MnLi₇N₄ [P4₂/nmc, tetragonal] / r2SCAN meta-GGA / size of the N NMR quadrupolar coupling C_Q: 1.28 MHz / maximum nitrogen nuclear quadrupole resonance (NQR) frequency: 1.13 MHz
Tl5AsS4Cl2 [Amm2] / r2SCAN+rVV10 / conduction-band effective mass: 0.41 mₑ